According to rev-vdW-DF2//r²SCAN+rVV10, the etch step (*O)SiF3 + H2O(g) → *OH + SiF3(OH)(g) (H2O breaking the last Si-O back bond; once the site has reacted with 3 HF) on bare α-quartz SiO₂(0001) reconstructed into surface Si–O–Si bridges (1.44 nm² cell) (remark: r2SCAN+rVV10 missed its lab check on barriers) has an activation barrier (from the adsorbed state) of 1.26 eV, a transition-state energy (relative to the separated reactants) of 0.67 eV and a reverse barrier (from the adsorbed products) of 1.16 eV.
At the rev-vdW-DF2//r²SCAN+rVV10 level, the etch step (*Ge)2(*GeH)Ge(SH) + HCl(g) → (*Ge)(*GeH)GeCl(SH) + *GeH (HCl breaking the Ge-Ge back bond) on Ge(100)-(2×1):H,SH in which every dimer carries one SH and one H and every SH sits on the same side of the row (at a site where one Ge atom starts bonded to S at 2.26, Ge at 2.45, Ge at 2.46, Ge at 2.50 Å, 1.28 nm² cell) (remark: r2SCAN+rVV10 missed its lab check on barriers; a lower path may exist) shows an activation barrier (from the adsorbed state) of 1.23 eV, a transition-state energy (relative to the separated reactants) of 0.95 eV, a reverse barrier of 0.57 eV and an overall barrier (largest rise from any state to a later one) of 1.23 eV.
According to r²SCAN+rVV10, the etch step Cl(g) → Cl (on its neighbour Si), with none of the surface's bonds parted (the first reaction of Cl• near the Si-Si back bond of (*O)(*Si)(*SiCl)SiCl; O inserted in one of its back bonds) on Si(100)-(2×1), with one Cl on each dimer atom (1.18 nm² cell) (remark: this method missed its lab check on barriers; another bond may react more easily; its electronic state is in doubt; semilocal DFT tends to lower or remove radicals' barriers; the etchant has already bound at the start; the path was followed in a higher electronic state; the saddle may be that of another motion) has an activation barrier (from the start of the path) of 0.21 eV.
According to r²SCAN+rVV10, the reaction N-H* + ScCp3 → N-Sc(C5H5)2* + CpH (first ligand exchange) on β-Si₃N₄(0001) (NH₂: 6.0/nm², NH: 6.0/nm²) (1.50 nm² cell) (remark: this method missed its lab check on barriers) has an activation barrier (from the adsorbed state) of 1.52 eV, a transition-state energy (relative to the separated reactants) of 0.51 eV, a reverse barrier (from the adsorbed products) of 0.79 eV and an overall barrier (largest rise from any state to a later one, desorption included) of 1.52 eV.